Calculated properties

With rVV10, we obtain for SrMgAsI (space group R-3m) a heat of formation of -1.4 eV atom⁻¹.

Calculations on Sc4BiTe4 (space group C2/m) with r²SCAN yield a lowest optical phonon frequency at Γ (imaginary shown as negative) of 61.08 cm^-1.

With GGA-PBEsol, we obtain for Sr2RuBO6 (space group Fm-3m) (remark: not the ground state) a DOS within ~0.2 eV of EF of 0.492 states/eV per atom, a spin polarisation near the Fermi level of -7.66 % and a largest on-site spin moment of 0.619 μ_B.

Calculations on Mg2PbSnSe4 (space group Pmm2) with MACE-MPA-0 (machine-learned potential) yield a heat of formation of -0.8 eV atom⁻¹.